InAlP2 (space group P-4m2) in which Si replaces 3.12% of the In atoms (3.4×10²⁰ cm⁻³), ordered alloy, periodic array of neutral dopants, at the undoped r2SCAN lattice, no spin-orbit coupling by LAK on r²SCAN geometries (remark: not checked against measurements) → doped-to-undoped band velocity ratio at the Fermi surface, corrected for supercell band folding 0.96, unfolded spectral weight at the Fermi level 75 %, Si contribution to the band at the Fermi level 8.1 %, Fermi-surface band character from the original atom on the dopant site, before substitution 1.3 %
reaction ZrCpCl3* + Al* → ZrCpCl2* + AlCl* on Al-terminated D023-ZrAl3(110) by optB88-vdW//rev-vdW-DF2 (remark: this method puts whole depositions too far uphill) → ΔE of reaction with adsorbates at infinite separation -0.14 eV
reaction Ru(Me-amd)2(CO)2* → Ru(Me-amd)2(CO)* + CO* on Al-terminated RuAl(100) precovered with 22.3 Ru per nm², 1.61 nm² cell, Me-amd: N,N'-dimethylacetamidinate by RPBE//rev-vdW-DF2 (remark: the program warned about an electronic state; the search may have missed a lower arrangement of the layer; it binds differently on the clean surface) → coverage-induced shift of the transition-state energy from its clean-surface value, both relative to the gas phase -3.61 eV
the reaction TiCl4* → TiCl3* + Cl* on Al-terminated Al3Ti(110) precovered with 7.1 CH3 per nm², 1.4 nm² cell by harmonic transition-state theory on RPBE//rev-vdW-DF2 (remark: the layer has a lower arrangement that the search missed; the surface itself rearranges; the layer rearranges into a higher form than its reference, and a lower one may exist; the search may have missed a lower arrangement of the layer; the layer is metastable; getting through the layer probably has a higher barrier; only an estimate, as no saddle converged; may be too fast, as any rise to the separated fragments isn't counted) → log10 of the reactive uptake coefficient at 300 °C, excluding site blocking by the layer -28.6
gaseous Ru(CNMe), name: (methyl isocyanide)ruthenium by G0W0@ωB97X-D3(BJ)//ωB97X-D3(BJ) (remark: not checked against measurements) → binding energy of the occupied level numbered 7 from the HOMO, degenerate sets counted once 11.7 eV, binding energy of the occupied level numbered 8 from the HOMO, degenerate sets counted once 13.2 eV, binding energy of the occupied level numbered 9 from the HOMO, degenerate sets counted once 15.6 eV, binding energy of the occupied level numbered 10 from the HOMO, degenerate sets counted once 17.8 eV, binding energy of the occupied level numbered 11 from the HOMO, degenerate sets counted once 24.0 eV, binding energy of the occupied level numbered 12 from the HOMO, degenerate sets counted once 28.5 eV
the reactant complex of the gas-phase protolysis RhF6 + CH3C(O)OH → Rh(CH3C(O)O)F5 + HF, quartet by ωB97X-D3(BJ) → length of the Rh–F bond that is cleaved in the reaction 2.02 angstrom, Mayer bond index of the Rh-F bond that the reaction cleaves 0.42, length of the H–O bond that is cleaved in the reaction 1.20 angstrom, Mayer bond index of the H-O bond that the reaction cleaves 0.50, distance between the Rh and O atoms that become bonded in the reaction 3.72 angstrom, Rh–O Mayer BO (bond made in the reaction) 0.00
amorphous In2O3, O atom (neighbours In at 2.09 Å (which has 5 O), In at 2.18 Å (6 O), In at 2.22 Å (6 O), In at 2.27 Å (6 O)), defect-free, quenched sample 7, 1 eV broadening, energy scale calibrated to ZnO's measured peak by r²SCAN with half a core hole (remark: not checked against measurements; a learned potential made the glass) → O K-edge XANES peak height (absolute cross section, peak 1 of 2) 1.22 Mb, maximum cross-section σ_max of O K-edge absorption peak 2 of 2 1.10 Mb
hydrogen-terminated silicon (111) with one Si-H bond per top-layer atom, etch step (*Si)SiH2F + H(g) → *Si• + SiH3F(g) (H• breaking the last Si-Si back bond), 1.15 nm² cell by HSE06-D3(BJ)//r²SCAN+rVV10 with a CCSD(T) cluster correction (remark: not checked against measurements) → binding energy of the reactant to the surface (negative if bound) 0.00 eV, relative energy of the separated products (separated reactants = 0) -1.01 eV, energy change on forming the adsorbed products from the separated reactants -1.24 eV, desorption energy of the gas-phase product 0.22 eV
the gas-phase dissociative ionization e⁻ + MoO2Cl2(thf) → MoO2Cl2⁺ + THF + 2 e⁻, thf: tetrahydrofuran by PBE0-D3(BJ)//ωB97X-D3(BJ) (remark: not checked against measurements) → thermodynamic threshold energy at 0 K 11.99 eV
the reaction Mo(PF3)6* → Mo(PF3)5* + PF3* on Si-terminated tetragonal MoSi2(112) precovered with 3.6 CH3 per nm², 1.65 nm² cell by harmonic transition-state theory on rev-vdW-DF2 (remark: this method missed its lab check on clean surfaces' barriers; the barrier may be too high, as the path starts above the reactants' lowest state; only an estimate, as no saddle converged; may be too fast, as any rise to the separated fragments isn't counted) → log10 of the forward rate constant in s⁻¹ at 200 °C -5.2, log10 of the forward rate constant in s⁻¹ at 300 °C -1.8, log10 of the forward rate constant in s⁻¹ at 400 °C 0.5, log10 of the reactive uptake coefficient at 300 °C, excluding site blocking by the layer -15.2
a-In–Ga–Zn–O with cation ratio In:Ga:Zn = 1:3:6, Zn atom (with a share of the trapped electrons; neighbours O at 1.85, 1.85 and 1.99 Å; nearest metal Ga at 2.83 Å; 2.65 Å from the defect) at an O vacancy (charge 0; the missing O was bonded to 4 Zn; nearest metals Zn at 1.6 Å, Zn at 1.8 Å, Zn at 1.9 Å, Zn at 2.6 Å and Ga at 3.5 Å) by HSE06 ΔSCF on r²SCAN geometries (remark: not checked against measurements; a learned potential made the glass) → XPS chemical shift ΔEb of the Zn 2p level relative to its mean in the defect-free film 0.41 eV
N(CH3)2-precovered (3.9 nm⁻²), Si-terminated NbSi2(10-12) with adsorbed SiH2Cl2, 1.53 nm² cell by rev-vdW-DF2 (remark: this method missed its lab check on clean surfaces; an adsorbed state may be short-lived; it may split as it lands) → adsorption energy (negative values indicate binding) -0.36 eV
Ga dangling bond (back-bonds to two As and one O) near Al2O3 on In0.5Ga0.5As(001) with a cation-terminated surface, 0.5 Å into the In0.5Ga0.5As from interface 1, the upper cation-terminated (001) face of In0.5Ga0.5As against Al2O3, total charge 0, reaction: Ga-H + HCl → Ga-Cl + H2 by HISS (remark: one path at one site in one model; an end point may not be fully relaxed; not checked against measurements) → reaction energy for infinitely separated reactants and products -0.85 eV
NiSi2 (Fm-3m), In migration by the interstitial mechanism by RPBE on r²SCAN geometries (remark: not checked against measurements) → activation energy for migration in three dimensions 1.85 eV, solution energy at the highest saddle point, relative to bulk In 6.38 eV
clean NiAl(110) surface, ordered monolayer of the phosphonic acid C11H23O3P (R-PO(OH)2 → RPO3H* + ½ H2, R = undec-10-enyl) by optB88-vdW on rev-vdW-DF2 geometries (remark: this kind of calculation missed its lab check) → most favorable packing density by energy per molecule (3.46 or 4.33) 4.33 molecules/nm²
wurtzite AlN (P63mc), Hf on Al's site next to a vacancy of N, charge +1, spin 1/2, about Cs symmetry, nucleus: Hf with 4 N at 2.04 to 2.88 Å, part of the defect and with the most spin by DD-PBE0 on HSE06 geometries (remark: hardly checked against measurements for such a metal; the orbital term is left out, and may be large; the isotropic part lacks core polarization) → A_iso(¹⁷⁷Hf) 27.5 MHz, ¹⁷⁷Hf anisotropic hyperfine parameter b (A∥ = a + 2b) 27.5 MHz